amorphous InGaZnO4, O atom (bonded to 2 In, 1 Ga and 1 Zn; to 1 In, 1 Ga and 1 Zn without the defect; 2.21 Å from the defect) at an O vacancy (charge +2; the missing O was bonded to 1 In, 2 Ga and 1 Zn; nearest metals Ga at 2.2 Å, Ga at 2.2 Å, In at 2.3 Å, Zn at 2.7 Å and In at 3.3 Å) by LAK on r²SCAN geometries (remark: such values missed their lab check; a learned potential made the glass) → ¹⁷O NMR quadrupolar coupling parameter C_Q -2.60 MHz